Calculated properties

At the DFT-HSE06 level, Ba4PBiO (space group #107) shows an effective mass of electrons of 0.26 mₑ.
According to DFT-r2SCAN, Cd2Pb2SeTe3 (space group P3m1) (remark: doubtful) has an effective mass of electrons of 0.57 mₑ.
According to DFT-PBEsol, SrLaAgSe3 (space group #12) has an effective mass of electrons of 0.41 mₑ.
According to DFT-r2SCAN, Ba4Y3BiO10 (space group P1) has an effective mass of electrons of 1.00 mₑ.